lanthanum interstitial in amorphous Si4O5N2, charge +1, mean over cells' lowest sites by DFT (r2SCAN) (remark: this method missed its lab check; a learned potential made the glass) => first-neighbour distance of the La atom 2.18 angstrom